DFT results

Within optB88-vdW//rev-vdW-DF2, the reaction Sc(MeCp)3* + H* → Sc(MeCp)2* + MeCpH* on Sc/Si-terminated ScSi(010) (axes c < a < b) (MeCpH: 1-methylcyclopentadiene) (remark: the same calculation in rev-vdW-DF2 missed its lab check; an adsorbed state has a lower form, perhaps behind a barrier; the saddle is only one stage's, and another may be higher; DFT didn't follow the whole path) is found to have an activation barrier from the separately adsorbed reactants of 1.18 eV.
A C atom (bonded to H and 2 C, and to Mo of the surface; C-C 1.43 to 1.45 Å, C-surface Mo 2.20 Å; one of 2 alike) of intact adsorbed SiPh(OMe)3 on pristine Mo(110) (coverage 0.65 per nm²) was studied in PBEsol ΔSCF on r2SCAN+rVV10 geometries (remark: not checked against measurements), where its core-level C 1s binding-energy shift (relative to C bonded to H and 2 C in gaseous SiPh(OMe)3, C-C 1.39 Å, the lower in binding energy of 2 such, after adding the adsorbate-free surface's work function) equals -1.42 eV.
Within DFT-HSE06, a Ge_Si-Cu_i pair in low quartz (SiO2) (in its lowest form at each charge) (remark: the supercell may bias an open shell's anisotropy; not checked against measurements) is found to have a slope of the formation energy with tensile biaxial strain in the (001) plane (charge +2, Fermi level at the valence band top) of -30 meV/%, a slope of the formation energy with tensile strain under uniaxial stress along [100] (charge +2, Fermi level at the valence band top, minimum over orientations) of -43 meV/% and a slope of the formation energy with tensile strain under uniaxial stress along [100] (charge +2, Fermi level at the valence band top, maximum over orientations) of 10 meV/%.
gaseous Co(PF3)4 was studied in ωB97M-V//ωB97X-D3(BJ), where its ground-state spin multiplicity equals 2.
An In atom (bonded to 6 O; 3.00 Å from the defect) at an O vacancy holding two H (charge +2; as one H on metal and a hydroxyl; the missing O was bonded to 4 In; nearest metals In at 1.9 Å, In at 2.0 Å, In at 2.4 Å, In at 2.6 Å and In at 3.3 Å) in In-Zn-O in the amorphous phase (In:Zn at. ratio 2:1) was studied in HSE06 on r2SCAN geometries (remark: such values missed their lab check, which had only other elements; a learned potential made the glass; includes a lasting rearrangement of the glass), where its quadrupole coupling C_Q of ¹¹⁵In equals 225 MHz.
interstitial chlorine in amorphous indium zinc oxide (In:Zn = 1:1) was studied in DFT-r2SCAN (remark: a learned potential made the glass; not checked against measurements; a lower hop is often missed; one hop doesn't show how mobile it is), where its standard deviation over sites of the lowest single-hop barrier (charge -1, Cl moves to another place) equals 0.65 eV.
formation of cyclo[CCCHCHCHCH]* and H* from cyclo[CCHCHCHCHCH]* on the Ir(100) facet was studied in r2SCAN+rVV10//rev-vdW-DF2 (remark: the same calculation in rev-vdW-DF2 missed its lab check), where its activation barrier from the adsorbed reactant equals 0.36 eV.
a freestanding Hf0.5Zr0.5O2 membrane with (010) faces and 6 cation layers, derived from the antipolar orthorhombic Pbca polymorph (indexed on a 10.0 × 5.2 × 5.1 Å cell, Hf and Zr in alternate planes, at -3% biaxial strain, bare) was studied in r2SCAN+rVV10 (remark: not checked against measurements), where its polar displacement of the cations relative to the anions in the film's middle (in-plane magnitude) equals 0.061 Å.